Calculated properties

Si: the Si(001) surface with 3 N and 2 O added, structure 9ae45a; PBEsol; E − E_initial -4.30 eV